DFT results

hydroxylated α-cristobalite SiO2(101) (single silanols, 4.9 OH/nm²), O atom (in Cl3HOW; bonded to H and W) of the adsorbed product of the step O-WCl4* + H2O → O-WCl3(OH)* + HCl (earlier: WCl5 binds at O-H and loses Cl as HCl), coverage 0.61 per nm² / HSE06 ΔSCF on r²SCAN+rVV10 geometries (remark: its lab check passed, but had no case like this; the product may have lower forms; less sure, as electrons probably drifted into a level that the hole pulls down) / O 1s XPS peak position on a binding-energy scale zeroed at the adsorbate-free surface's vacuum level and calibrated with one measured line 538.05 eV / binding energy offset of the oxygen 1s photoemission peak from the substrate's own peak 0.10 eV